- EuOs4Sb12 (Im-3), +3% uniaxial strain along [111], other dimensions held: DFT-PBE maximum atom-resolved spin moment 6.816 μB, E(ε) − E(0) 9.874 meV per atom, uniaxial stress (+ tensile, − compressive) 4.179 GPa
- Ge2TiZr (Amm2), +0.75% uniaxial strain along [100]: DFT-PBE density of states within about 0.2 eV of the Fermi energy 0.471 states/eV per atom, E(ε) − E(0) 0.306 meV per atom, uniaxial stress (+ tensile, − compressive) 0.743 GPa
- O5SbV2 (I41/amd): PBE+U formation energy per atom -2.0 eV atom⁻¹
- I5Zr (Cmcm): PBE+D3(BJ) volume per atom 37 A^3/atom
- InN8Sc6Y (Pmm2), -0.75% biaxial strain in the (001) plane: DFT-PBE longest Sc–neighbour distance in the first coordination sphere 2.342 Å, lattice strain Δd/d0 of the (001) planes 0.380 %
- Heusler FeCo2In (Fm-3m), at 3 GPa: DFT-PBE mean Fermi speed 5.353 10⁵ m/s, maximum atom-resolved spin moment 2.803 μB
- magnesium silicon nitride (P-6m2): DFT (r2SCAN) calculated Eg 0.9 eV; vs measured: MgSiN2 (Pna21): band gap = 5.6 eV (X-ray emission and absorption)
- LaLuAl2O6 (I-42m): DFT-PBEsol hole conductivity effective mass (directional harmonic mean) 0.992 m₀
- GeMg2S4Zn (P4mm): DFT-PBEsol volume per atom 17 A^3/atom
- InN2Y (P3m1): DFT-PBEsol (remark: doubtful) hole conductivity effective mass (directional harmonic mean) 0.440 m₀
- Co7Ge7PtSi (Cm): DFT-PBEsol formation energy per atom -0.3 eV atom⁻¹
- TiPtS4 (C2/m): hybrid DFT (HSE06) calculated smallest valence-to-conduction band gap at the same k-point 1.271 eV